First-principles data

transition-state theory on ωB97M-V//r2SCAN+rVV10 run on amorphous SiO2 with 4.1 OH per nm², Mo(CO)6 adsorbed on a full inhibitor layer of bis(dimethylamino)dimethylsilane (bound by SiMe2(NMe2)2 + H* → SiC4H12N* + C2H7N; 2.1 per nm²), 1.45 nm² cell (remark: not checked against measurements; one patch of a glass that a learned potential made; the slab has a lower form; with estimated vibrations) finished: Arrhenius activation energy of molecular desorption (250 °C) = 0.50 eV, log10 of the rate constant of molecular desorption in s⁻¹ (150 °C) = 10.5, log10 of the rate constant of molecular desorption in s⁻¹ (250 °C) = 11.7, log10 of the rate constant of molecular desorption in s⁻¹ (350 °C) = 12.4